SbTe₃ (space group Cmcm) by r²SCAN+D4 → formation energy 0.07 eV per atom
Cs₃TiMo₂(SO₄)₆ (space group P1̄) by r²SCAN+U (remark: the magnetic order is undecided) → largest atomic moment 1.80 μB, magnetisation 0.14 T, lead of parallel spins over the best other order 0.0 meV per magnetic atom
TlBa4Mo5O20 (space group I41/a) by r²SCAN+U → shear modulus 21 GPa, Young's modulus 56 GPa
Mo2N (space group I41/amd) by HSE → calculated band gap 0.00 eV [expt.: Mo2N (phase not stated): band gap = 0 eV (a metal, no gap)]
RuPdBe₂ (space group Pmma) by GGA-PBEsol → density 8.74 g/cm³, energy above competing phases 72 meV/atom, states at Fermi level 0.57 per eV per atom
AgGaSe2 (space group P-4m2) by r²SCAN+rVV10 → bulk modulus 61 GPa [expt.: AgGaSe2 (chalcopyrite, I-42d): bulk modulus = 65 GPa]
SrMgTe₂ (space group R3̄m) by DD-r²SCANH with spin-orbit coupling → excess of the least direct gap over the band gap by DD-r2SCANH 0.58 eV
CuNb2O6 (space group I222) by r²SCAN+U → formation energy -2.49 eV per atom
MgZn4O5 (space group P21) by r²SCAN+rVV10 → formation energy -1.91 eV per atom
Co₂Sn₁₃(201̄) (space group P1̄), spin-unpolarized by r²SCAN → work function 4.25 eV
ScCoRuSi (space group F4̄3m), compare: mixture by PBEsol against the same mixture relaxed again → energy in PBEsol above the mixture of its competing phases 20 meV per atom
PdGaSnIrTe₂ (space group P2₁/c) by r²SCAN+rVV10 → net magnetic moment 0.00 μB per atom
B₂TeF₆ (space group P2₁) by r²SCAN+rVV10 → net magnetic moment 0.00 μB per atom
PbBi₃Ge₅O₁₄(AsO₄) (space group P1) by r²SCANh → volume 15.2 Å³ per atom
AuAl (space group C2/m) by r²SCAN → net magnetic moment 0.00 μB per atom
Mg₇Ge₉O₂₄ (space group P2) by r²SCAN → density 4.48 g/cm³, energy above competing phases 50 meV/atom, cohesive energy 5.09 eV/atom
Ni₂GaSb (space group Pmn2₁) by r²SCAN+rVV10 → formation energy -0.24 eV per atom
Lu₂UO₆ (space group P4₂/mnm) by r²SCAN → formation energy -3.65 eV per atom
B₃AsO₆ (space group P2₁3) by r²SCAN+rVV10 → formation energy -2.17 eV per atom
Sc₂GaAlTe₆ (space group Pmn2₁) by r²SCAN → density 4.83 g/cm³, energy above competing phases -11 meV/atom, cohesive energy 3.79 eV/atom
Cd₄ZnS₅ (space group R3m), Na_Cd center by derived from HSE06, and from the study of a defect (r²SCAN+rVV10, against HSE06's band edges, with one trapped carrier's self-interaction removed) → distance of the dopant's acceptor level from the nearer band edge 0.49 eV
RbK2Sc9Te12 (space group P-31m) by r²SCAN+rVV10 → formation energy -1.42 eV per atom
RbNaLi₆Si₈O₂₀ (space group C2/m) by HSE → calculated band gap 6.07 eV
SrNi₂In₂ (space group C2/m) by r²SCAN → net magnetic moment 0.00 μB per atom
Gd₂Mn₂O₇ (space group P2₁) by r²SCAN (remark: the magnetic order is undecided) → largest atomic moment 6.89 μB, magnetisation 0.62 T, lead of parallel spins over the best other order -2 meV per magnetic atom
germanium(IV) sulfide (GeS₂) (space group Pm) by r²SCAN+rVV10 → density 3.41 g/cm³, energy above competing phases 61 meV/atom, cohesive energy 3.74 eV/atom [expt.: GeS2 (orthorhombic, Fdd2): density = 3.01 g/cm³; GeS2 (phase not stated): cohesive energy = 3.63 eV per atom (heats of formation)]
Ag₃As₂O₇ (space group P4̄2₁m) by r²SCAN → largest atomic moment 0.38 μB, magnetisation 0.00 T, lead of parallel spins over the best other order -24 meV per magnetic atom
Ga₃AlTa₂Sb₂O₁₆(010) (space group P1) by the study of adsorption in HSE06+D4 (starting from r²SCAN's structures) → adsorption energy of H by HSE06+D4 -0.60 eV
La2NiPtO6 (space group P21/c), (11-3) surface by r²SCAN → surface energy 1.47 J/m²
Li₅Al₃Se₆Br₂ (space group I4̄3m) by r²SCAN+rVV10 (remark: with most of the surface rearranged) → mean surface energy of the equilibrium shape 0.60 J/m², share of the equilibrium shape on its main form of face 45 %, flatness of the equilibrium shape 1, elongation of the equilibrium shape 1, sphericity of the equilibrium shape 0.94, formation energy of a 5 nm particle -1.252 eV per atom
ZrAsP (space group P4/nmm), (001) surface by r²SCAN → surface energy 0.73 J/m²
NbWO₅ (space group Pnma) by r²SCAN+U → bulk modulus 169 GPa